Relaxed structures from a DFT study of these cases:
- a 2-atom Nb cluster on bare rutile TiO2(110)
- a single Nb adatom on bare rutile TiO2(110)
- a 3-atom Nb cluster on bare rutile TiO2(110)
- a 4-atom Nb cluster on bare rutile TiO2(110)
- a 5-atom Nb cluster on bare rutile TiO2(110)
- a 6-atom Nb cluster on bare rutile TiO2(110)

They can include metastable forms and reference structures, such as a clean host or a free molecule. Learned potentials proposed many of the starting structures, and made any amorphous part.

A slab (H12Nb6O78Ti36, net moment 2.5 μB), relaxed in r2SCAN+rVV10 with the first 54 atoms held:
132
Lattice="10.9719 0 0 3.3121 10.4601 0 0 0 28.6" pbc="T T F"
H 0.693 0.504 2
H 3.074 2.247 2
H 5.455 3.991 2
H 7.836 5.734 2
H 10.216 7.477 2
H 12.597 9.221 2
H 6.2 1.511 2.433
O 2.484 1.582 2.391
O 4.865 3.325 2.391
H 8.581 3.255 2.433
H 10.962 4.998 2.433
O 7.245 5.068 2.391
H 2.371 6.741 2.433
O 9.626 6.812 2.391
H 4.751 8.485 2.433
O 12.007 8.555 2.391
H 7.132 10.228 2.433
O 3.415 10.298 2.391
O 6.676 0.872 3.001
O 9.057 2.615 3.001
O 11.438 4.358 3.001
O 2.846 6.102 3.001
O 5.227 7.845 3.001
O 7.608 9.588 3.001
Ti 0 0 4.27
Ti 5.486 0 4.27
O 9.032 0.152 4.27
O 4.321 1.591 4.27
Ti 2.381 1.743 4.27
Ti 7.867 1.743 4.27
O 11.413 1.895 4.27
O 6.701 3.335 4.27
Ti 4.761 3.487 4.27
Ti 10.247 3.487 4.27
O 2.821 3.639 4.27
O 9.082 5.078 4.27
Ti 1.656 5.23 4.27
Ti 7.142 5.23 4.27
O 5.202 5.382 4.27
O 11.463 6.822 4.27
Ti 4.037 6.973 4.27
Ti 9.523 6.973 4.27
O 7.583 7.125 4.27
O 2.871 8.565 4.27
Ti 6.417 8.717 4.27
Ti 11.903 8.717 4.27
O 9.964 8.869 4.27
O 5.252 10.308 4.27
O 6.676 0.872 5.538
O 9.057 2.615 5.538
O 11.438 4.358 5.538
O 2.846 6.102 5.538
O 5.227 7.845 5.538
O 7.608 9.588 5.538
O 0.009 0.002 6.307
O 2.425 1.743 6.307
O 4.776 3.466 6.327
O 7.142 5.191 6.297
O 9.536 6.976 6.308
O 11.912 8.724 6.316
Ti 1.265 0.907 7.458
Ti 6.691 0.863 7.487
O 11.03 2.463 7.514
Ti 9.098 2.627 7.503
Ti 11.449 4.358 7.508
O 9.506 4.513 7.531
Ti 8.276 6.046 7.452
Ti 2.869 6.103 7.506
O 7.171 7.67 7.518
Ti 10.713 7.827 7.453
Ti 7.591 9.559 7.483
Ti 13.136 9.602 7.468
O 5.673 9.737 7.536
O 8.636 0.709 7.582
O 4.751 0.994 7.619
Ti 3.632 2.637 7.599
O 7.148 2.752 7.614
O 2.411 4.203 7.595
Ti 5.924 4.312 7.599
O 4.796 5.946 7.587
O 11.882 6.263 7.557
Ti 5.236 7.84 7.627
O 3.294 8.008 7.558
O 9.565 9.422 7.59
O 7.169 5.263 8.831
O 2.35 1.703 8.851
O 4.789 3.455 8.851
O 9.544 6.965 8.864
O 11.926 8.715 8.869
O 3.321 10.456 8.862
O 2.846 6.176 9.538
O 7.511 9.42 9.532
O 6.717 0.835 9.612
O 9.26 2.655 9.555
O 11.366 4.39 9.576
O 5.242 7.901 9.622
Ti 8.729 10.262 10.527
Ti 8.064 1.758 10.558
Ti 12.565 5.257 10.628
Ti 9.576 6.967 10.635
Ti 11.934 8.741 10.643
Ti 0.013 0.003 10.655
Ti 2.259 1.64 10.721
O 6.866 3.348 10.721
Ti 7.194 5.332 10.713
O 4.28 1.426 10.799
O 2.799 3.58 10.766
O 5.244 5.37 10.826
Ti 4.833 3.362 10.915
Ti 3.992 7.029 10.86
O 8.998 0.133 11.045
O 9.138 5.148 11.037
O 11.497 6.863 10.999
O 7.701 7.157 11.039
O 10.014 8.861 10.997
O 11.347 1.867 11.11
Ti 10.303 3.527 11.121
O 2.83 8.563 11.069
Ti 6.362 8.658 11.102
O 5.211 10.237 11.131
O 11.688 4.331 12.132
O 8.86 2.732 12.164
O 3.098 5.944 12.18
O 5.33 7.57 12.197
O 7.694 9.751 12.151
Nb 6.898 3.118 12.772
Nb 2.78 3.87 12.805
Nb 4.62 1.216 12.853
Nb 5.082 5.299 12.92
O 5.992 2.021 14.131
Nb 2.67 1.976 14.368
Nb 4.69 3.342 14.899

A slab (H12Nb6O78Ti36, net moment 0.2 μB), relaxed in PBEsol with the first 54 atoms held:
132
Lattice="10.9719 0 0 3.3121 10.4601 0 0 0 28.6" pbc="T T F"
H 0.693 0.504 2
H 3.074 2.247 2
H 5.455 3.991 2
H 7.836 5.734 2
H 10.216 7.477 2
H 12.597 9.221 2
H 6.2 1.511 2.433
O 2.484 1.582 2.391
O 4.865 3.325 2.391
H 8.581 3.255 2.433
H 10.962 4.998 2.433
O 7.245 5.068 2.391
H 2.371 6.741 2.433
O 9.626 6.812 2.391
H 4.751 8.485 2.433
O 12.007 8.555 2.391
H 7.132 10.228 2.433
O 3.415 10.298 2.391
O 6.676 0.872 3.001
O 9.057 2.615 3.001
O 11.438 4.358 3.001
O 2.846 6.102 3.001
O 5.227 7.845 3.001
O 7.608 9.588 3.001
Ti 0 0 4.27
Ti 5.486 0 4.27
O 9.032 0.152 4.27
O 4.321 1.591 4.27
Ti 2.381 1.743 4.27
Ti 7.867 1.743 4.27
O 11.413 1.895 4.27
O 6.701 3.335 4.27
Ti 4.761 3.487 4.27
Ti 10.247 3.487 4.27
O 2.821 3.639 4.27
O 9.082 5.078 4.27
Ti 1.656 5.23 4.27
Ti 7.142 5.23 4.27
O 5.202 5.382 4.27
O 11.463 6.822 4.27
Ti 4.037 6.973 4.27
Ti 9.523 6.973 4.27
O 7.583 7.125 4.27
O 2.871 8.565 4.27
Ti 6.417 8.717 4.27
Ti 11.903 8.717 4.27
O 9.964 8.869 4.27
O 5.252 10.308 4.27
O 6.676 0.872 5.538
O 9.057 2.615 5.538
O 11.438 4.358 5.538
O 2.846 6.102 5.538
O 5.227 7.845 5.538
O 7.608 9.588 5.538
O 2.375 1.722 6.325
O 4.789 3.475 6.317
O 7.183 5.209 6.313
O 9.578 6.95 6.3
O 11.94 8.682 6.313
O 3.331 10.452 6.319
Ti 3.575 2.588 7.433
O 8.617 0.692 7.504
Ti 1.14 0.805 7.518
Ti 6.689 0.862 7.539
Ti 9.051 2.573 7.471
O 7.119 2.767 7.53
O 2.429 4.176 7.511
Ti 6.012 4.369 7.468
Ti 11.483 4.366 7.518
O 4.827 5.928 7.534
Ti 2.885 6.088 7.524
Ti 8.439 6.12 7.489
O 7.207 7.681 7.513
Ti 7.606 9.573 7.509
O 4.737 1.022 7.56
O 9.525 4.489 7.615
O 11.909 6.231 7.607
Ti 5.282 7.818 7.557
Ti 10.762 7.877 7.569
O 3.332 7.976 7.619
O 9.558 9.43 7.572
Ti 13.085 9.533 7.578
O 5.675 9.723 7.577
O 11.007 2.447 7.658
O 9.506 6.968 8.827
O 11.922 8.726 8.824
O 0.025 0 8.881
O 2.431 1.75 8.882
O 4.763 3.489 8.879
O 7.135 5.245 8.879
O 8.917 2.452 9.464
O 2.974 5.939 9.547
O 6.673 0.947 9.564
O 11.602 4.321 9.617
O 5.44 7.768 9.612
O 7.551 9.572 9.559
Ti 10.303 3.221 10.345
Ti 5.402 0.053 10.603
Ti 2.476 1.749 10.655
Ti 4.74 3.482 10.654
O 9.178 4.891 10.691
Ti 7.134 5.158 10.677
Ti 4.191 6.895 10.724
Ti 9.629 6.924 10.74
O 2.986 8.518 10.704
O 9.969 8.873 10.721
Ti 0.146 0.026 10.796
Ti 11.975 8.748 10.85
Ti 1.869 5.201 10.911
O 11.553 6.766 10.9
O 9.134 0.244 10.959
Ti 7.822 1.796 10.994
O 11.503 1.914 11.016
O 4.389 1.603 11.053
O 6.662 3.333 11.077
O 5.251 5.331 11.1
Ti 6.445 8.723 11.088
O 5.359 10.344 11.088
O 2.849 3.586 11.192
O 7.661 6.924 11.366
O 9.105 2.705 12.114
O 7.852 9.468 12.127
O 6.894 0.633 12.216
O 2.787 6.348 12.16
O 5.158 7.982 12.22
Nb 9.774 4.622 12.582
O 11.646 4.917 12.742
Nb 3.128 8.383 12.709
Nb 9.881 9.047 12.726
Nb 11.701 7.014 12.928
Nb 12.271 10.322 12.946
Nb 8.589 6.775 13.206

A slab (H12Nb6O78Ti36, net moment 1.8 μB), relaxed in rev-vdW-DF2 with the first 54 atoms held:
132
Lattice="10.9719 0 0 3.3121 10.4601 0 0 0 28.6" pbc="T T F"
H 0.693 0.504 2
H 3.074 2.247 2
H 5.455 3.991 2
H 7.836 5.734 2
H 10.216 7.477 2
H 12.597 9.221 2
H 6.2 1.511 2.433
O 2.484 1.582 2.391
O 4.865 3.325 2.391
H 8.581 3.255 2.433
H 10.962 4.998 2.433
O 7.245 5.068 2.391
H 2.371 6.741 2.433
O 9.626 6.812 2.391
H 4.751 8.485 2.433
O 12.007 8.555 2.391
H 7.132 10.228 2.433
O 3.415 10.298 2.391
O 6.676 0.872 3.001
O 9.057 2.615 3.001
O 11.438 4.358 3.001
O 2.846 6.102 3.001
O 5.227 7.845 3.001
O 7.608 9.588 3.001
Ti 0 0 4.27
Ti 5.486 0 4.27
O 9.032 0.152 4.27
O 4.321 1.591 4.27
Ti 2.381 1.743 4.27
Ti 7.867 1.743 4.27
O 11.413 1.895 4.27
O 6.701 3.335 4.27
Ti 4.761 3.487 4.27
Ti 10.247 3.487 4.27
O 2.821 3.639 4.27
O 9.082 5.078 4.27
Ti 1.656 5.23 4.27
Ti 7.142 5.23 4.27
O 5.202 5.382 4.27
O 11.463 6.822 4.27
Ti 4.037 6.973 4.27
Ti 9.523 6.973 4.27
O 7.583 7.125 4.27
O 2.871 8.565 4.27
Ti 6.417 8.717 4.27
Ti 11.903 8.717 4.27
O 9.964 8.869 4.27
O 5.252 10.308 4.27
O 6.676 0.872 5.538
O 9.057 2.615 5.538
O 11.438 4.358 5.538
O 2.846 6.102 5.538
O 5.227 7.845 5.538
O 7.608 9.588 5.538
O 2.374 1.725 6.335
O 4.785 3.478 6.327
O 7.179 5.212 6.324
O 9.576 6.951 6.315
O 11.937 8.685 6.331
O 3.327 10.451 6.333
O 8.617 0.695 7.527
Ti 1.137 0.809 7.536
Ti 3.573 2.59 7.459
Ti 9.048 2.579 7.489
O 7.116 2.77 7.548
O 2.428 4.18 7.532
Ti 6.004 4.37 7.492
Ti 11.478 4.364 7.528
Ti 2.882 6.091 7.537
Ti 8.429 6.123 7.506
O 7.205 7.681 7.533
Ti 7.607 9.575 7.532
Ti 6.687 0.862 7.557
O 4.733 1.024 7.577
O 9.521 4.493 7.635
O 4.824 5.929 7.552
O 11.905 6.236 7.63
Ti 5.276 7.824 7.592
Ti 10.765 7.877 7.594
O 3.327 7.981 7.641
O 9.555 9.429 7.59
Ti 13.082 9.539 7.615
O 5.672 9.728 7.598
O 11.008 2.45 7.662
O 0.02 0.008 8.919
O 2.422 1.758 8.917
O 4.761 3.494 8.912
O 7.135 5.247 8.912
O 9.499 6.97 8.87
O 11.916 8.727 8.87
O 8.924 2.463 9.502
O 6.665 0.948 9.588
O 11.595 4.326 9.644
O 2.974 5.95 9.58
O 5.425 7.771 9.645
O 7.555 9.574 9.595
Ti 10.296 3.246 10.397
Ti 5.404 0.063 10.655
Ti 2.461 1.762 10.7
Ti 4.738 3.484 10.701
Ti 7.121 5.167 10.72
Ti 0.132 0.038 10.848
O 9.186 4.899 10.775
Ti 4.187 6.908 10.791
Ti 9.609 6.933 10.781
O 2.979 8.524 10.771
O 9.957 8.88 10.79
Ti 1.873 5.217 10.939
Ti 11.965 8.749 10.92
O 9.119 0.246 11.021
Ti 7.81 1.79 11.043
O 11.528 6.761 10.969
O 4.374 1.606 11.107
O 11.487 1.93 11.087
O 6.661 3.339 11.12
Ti 6.446 8.734 11.137
O 5.349 10.351 11.126
O 2.842 3.601 11.246
O 5.241 5.337 11.169
O 7.656 6.938 11.409
O 9.07 2.688 12.211
O 2.77 6.339 12.224
O 7.83 9.476 12.196
O 6.849 0.649 12.257
O 5.168 7.985 12.292
Nb 9.731 4.593 12.692
O 11.602 4.896 12.798
Nb 3.126 8.385 12.796
Nb 9.872 9.054 12.817
Nb 11.673 7.013 13.018
Nb 12.267 10.333 13.034
Nb 8.538 6.789 13.291

A slab (H12Nb6O78Ti36), relaxed in PBEsol with the first 54 atoms held:
132
Lattice="10.9719 0 0 3.3121 10.4601 0 0 0 28.6" pbc="T T F"
H 0.693 0.504 2
H 3.074 2.247 2
H 5.455 3.991 2
H 7.836 5.734 2
H 10.216 7.477 2
H 12.597 9.221 2
H 6.2 1.511 2.433
O 2.484 1.582 2.391
O 4.865 3.325 2.391
H 8.581 3.255 2.433
H 10.962 4.998 2.433
O 7.245 5.068 2.391
H 2.371 6.741 2.433
O 9.626 6.812 2.391
H 4.751 8.485 2.433
O 12.007 8.555 2.391
H 7.132 10.228 2.433
O 3.415 10.298 2.391
O 6.676 0.872 3.001
O 9.057 2.615 3.001
O 11.438 4.358 3.001
O 2.846 6.102 3.001
O 5.227 7.845 3.001
O 7.608 9.588 3.001
Ti 0 0 4.27
Ti 5.486 0 4.27
O 9.032 0.152 4.27
O 4.321 1.591 4.27
Ti 2.381 1.743 4.27
Ti 7.867 1.743 4.27
O 11.413 1.895 4.27
O 6.701 3.335 4.27
Ti 4.761 3.487 4.27
Ti 10.247 3.487 4.27
O 2.821 3.639 4.27
O 9.082 5.078 4.27
Ti 1.656 5.23 4.27
Ti 7.142 5.23 4.27
O 5.202 5.382 4.27
O 11.463 6.822 4.27
Ti 4.037 6.973 4.27
Ti 9.523 6.973 4.27
O 7.583 7.125 4.27
O 2.871 8.565 4.27
Ti 6.417 8.717 4.27
Ti 11.903 8.717 4.27
O 9.964 8.869 4.27
O 5.252 10.308 4.27
O 6.676 0.872 5.538
O 9.057 2.615 5.538
O 11.438 4.358 5.538
O 2.846 6.102 5.538
O 5.227 7.845 5.538
O 7.608 9.588 5.538
O 2.401 1.732 6.315
O 4.792 3.483 6.313
O 7.181 5.233 6.299
O 9.539 6.96 6.308
O 11.907 8.693 6.299
O 3.324 10.443 6.314
Ti 1.182 0.848 7.444
Ti 3.614 2.629 7.443
O 8.626 0.698 7.542
O 4.748 1.039 7.544
O 11.016 2.433 7.535
Ti 9.068 2.59 7.531
O 2.442 4.188 7.532
Ti 6.043 4.41 7.472
Ti 11.457 4.351 7.513
O 4.814 5.945 7.544
Ti 5.221 7.844 7.531
Ti 13.033 9.528 7.476
Ti 7.623 9.586 7.513
O 5.663 9.743 7.547
Ti 6.688 0.881 7.602
O 7.139 2.771 7.556
O 9.515 4.486 7.595
Ti 2.874 6.09 7.602
Ti 8.39 6.126 7.58
O 11.903 6.239 7.589
O 7.167 7.692 7.584
Ti 10.687 7.808 7.567
O 3.287 7.989 7.554
O 9.559 9.44 7.577
O 7.13 5.206 8.842
O 9.54 6.97 8.812
O 11.936 8.725 8.844
O 0.029 0.005 8.873
O 2.401 1.742 8.87
O 4.767 3.475 8.872
O 11.545 4.25 9.508
O 7.562 9.69 9.509
O 6.688 0.954 9.596
O 9.077 2.478 9.58
O 2.951 6.056 9.595
O 5.125 7.873 9.58
Ti 0.054 0.018 10.643
Ti 2.404 1.74 10.639
Ti 4.77 3.471 10.642
Ti 10.265 3.369 10.657
O 9.079 4.991 10.7
Ti 7.094 5.173 10.738
O 7.52 7.12 10.702
Ti 6.331 8.74 10.657
Ti 12.037 8.792 10.736
Ti 5.459 0.09 10.755
Ti 1.756 5.148 10.755
O 11.518 6.808 10.754
Ti 9.528 6.956 10.829
O 9.989 8.896 10.756
O 9.14 0.176 11.048
O 11.479 1.889 11.039
O 6.646 3.296 11.044
O 5.171 5.311 11.048
O 2.95 8.631 11.044
O 5.287 10.344 11.035
O 4.301 1.603 11.06
Ti 7.876 1.735 11.113
O 2.848 3.587 11.064
Ti 4.054 6.955 11.113
O 9.041 2.863 12.131
O 11.314 4.617 12.107
O 5.479 7.727 12.131
O 7.838 9.364 12.108
O 6.766 0.606 12.158
O 2.641 6.239 12.158
Nb 9.29 4.973 12.79
Nb 11.476 6.651 12.769
Nb 7.566 7.326 12.791
Nb 9.827 8.903 12.77
Nb 9.596 7.003 14.848
Nb 7.851 5.727 14.926

A slab (H12Nb6O78Ti36), relaxed in rev-vdW-DF2 with the first 54 atoms held:
132
Lattice="10.9719 0 0 3.3121 10.4601 0 0 0 28.6" pbc="T T F"
H 0.693 0.504 2
H 3.074 2.247 2
H 5.455 3.991 2
H 7.836 5.734 2
H 10.216 7.477 2
H 12.597 9.221 2
H 6.2 1.511 2.433
O 2.484 1.582 2.391
O 4.865 3.325 2.391
H 8.581 3.255 2.433
H 10.962 4.998 2.433
O 7.245 5.068 2.391
H 2.371 6.741 2.433
O 9.626 6.812 2.391
H 4.751 8.485 2.433
O 12.007 8.555 2.391
H 7.132 10.228 2.433
O 3.415 10.298 2.391
O 6.676 0.872 3.001
O 9.057 2.615 3.001
O 11.438 4.358 3.001
O 2.846 6.102 3.001
O 5.227 7.845 3.001
O 7.608 9.588 3.001
Ti 0 0 4.27
Ti 5.486 0 4.27
O 9.032 0.152 4.27
O 4.321 1.591 4.27
Ti 2.381 1.743 4.27
Ti 7.867 1.743 4.27
O 11.413 1.895 4.27
O 6.701 3.335 4.27
Ti 4.761 3.487 4.27
Ti 10.247 3.487 4.27
O 2.821 3.639 4.27
O 9.082 5.078 4.27
Ti 1.656 5.23 4.27
Ti 7.142 5.23 4.27
O 5.202 5.382 4.27
O 11.463 6.822 4.27
Ti 4.037 6.973 4.27
Ti 9.523 6.973 4.27
O 7.583 7.125 4.27
O 2.871 8.565 4.27
Ti 6.417 8.717 4.27
Ti 11.903 8.717 4.27
O 9.964 8.869 4.27
O 5.252 10.308 4.27
O 6.676 0.872 5.538
O 9.057 2.615 5.538
O 11.438 4.358 5.538
O 2.846 6.102 5.538
O 5.227 7.845 5.538
O 7.608 9.588 5.538
O 2.401 1.732 6.326
O 4.791 3.482 6.324
O 7.181 5.232 6.312
O 9.539 6.96 6.325
O 11.907 8.693 6.313
O 3.324 10.442 6.326
Ti 1.183 0.847 7.466
Ti 3.615 2.626 7.466
Ti 9.068 2.591 7.549
Ti 6.043 4.406 7.49
Ti 11.459 4.35 7.526
Ti 5.223 7.84 7.549
Ti 13.034 9.526 7.498
Ti 7.624 9.587 7.526
O 8.629 0.697 7.566
O 4.747 1.038 7.567
O 11.018 2.433 7.554
O 7.136 2.771 7.582
O 2.441 4.186 7.555
O 9.515 4.488 7.618
O 4.815 5.941 7.569
Ti 8.393 6.127 7.608
O 11.901 6.239 7.612
O 7.17 7.69 7.605
Ti 10.688 7.807 7.595
O 3.288 7.99 7.579
O 9.56 9.437 7.6
O 5.664 9.744 7.567
Ti 6.691 0.877 7.655
Ti 2.874 6.089 7.655
O 0.031 0.007 8.909
O 2.399 1.74 8.908
O 4.763 3.472 8.908
O 7.132 5.207 8.876
O 9.54 6.97 8.856
O 11.935 8.724 8.882
O 11.544 4.253 9.546
O 7.565 9.687 9.546
O 6.687 0.94 9.633
O 9.08 2.485 9.612
O 2.939 6.057 9.633
O 5.135 7.872 9.612
Ti 0.056 0.02 10.687
Ti 2.402 1.737 10.686
Ti 10.264 3.373 10.694
Ti 4.767 3.469 10.687
Ti 6.335 8.737 10.694
Ti 5.454 0.081 10.817
O 9.077 4.99 10.765
Ti 1.746 5.144 10.817
Ti 7.092 5.17 10.776
O 11.523 6.81 10.827
O 7.519 7.118 10.767
Ti 12.035 8.79 10.784
O 9.993 8.899 10.829
Ti 9.53 6.956 10.897
O 9.138 0.178 11.101
O 4.304 1.601 11.117
O 11.477 1.891 11.093
O 6.649 3.294 11.091
O 2.847 3.59 11.123
O 5.17 5.314 11.097
O 2.951 8.627 11.095
O 5.29 10.341 11.088
Ti 7.879 1.733 11.183
Ti 4.053 6.958 11.183
O 6.761 0.623 12.233
O 9.046 2.846 12.198
O 11.319 4.606 12.171
O 2.657 6.229 12.233
O 5.466 7.737 12.198
O 7.83 9.371 12.172
Nb 9.284 4.967 12.876
Nb 11.476 6.651 12.864
Nb 7.56 7.322 12.876
Nb 9.827 8.903 12.865
Nb 7.828 5.709 15.024
Nb 9.591 6.999 14.961
